Calculated properties

HSE06 run on w-BN(10-10) slab (P6_3mc, No. 186), BN-terminated, with BN beneath, from the bulk band edges finished: electron affinity = 0.59 eV; vs measured: BN (cubic, F-43m): electron affinity = -0.3 eV
r2SCAN run on NiCr2Se4 (C2/m), (100) surface, ending in half a plane of Ni over Se finished: outer atoms move out from slab middle (Ni) = -0.53 Å